formula	space group	system	functional	remark	compression modulus [GPa]
Sc2Ti2GaGe	P4mm	1 + 1 superlattice	PET-OMat-S (machine-learned potential)	-	87
Ir7Ni4Co	Cmmm	-	MACE-MPA-0 (machine-learned potential)	-	308
ordered NbTaAl0.5Ga0.5	P-3m1	2/2 superlattice	SevenNet-0 (machine-learned potential)	-	167
PdTeSe	P3m1	3/3 superlattice	r2SCAN+D3(BJ)	-	66
Al2Ag2La	I4/mmm	-	PET-OMat-S (machine-learned potential)	-	74
Ti6SnPb	Pm-3	1 + 1 superlattice	MACE-MPA-0 (machine-learned potential)	-	110
Co2WRu	Pmm2	1/1 superlattice	PET-OMat-S (machine-learned potential)	-	260
IrAgBa2S4	C2/m	1/1 superlattice	DFT-PBEsol	-	46
ZnRbP	P63/mmc	-	PET-MAD-S 1.6+D3(BJ) (machine-learned potential)	-	43
ordered Zr0.5Ti0.5PtSi2	C2/m	2/2 superlattice	SevenNet-0 (machine-learned potential)	doubtful: it relaxed to a cell whose proportions differ from the given one's by over 8%	147
FeWLa	Imma	-	SevenNet-0 (machine-learned potential)	-	103
Ni2MnLu2	Immm	-	PET-OMat-S (machine-learned potential)	-	82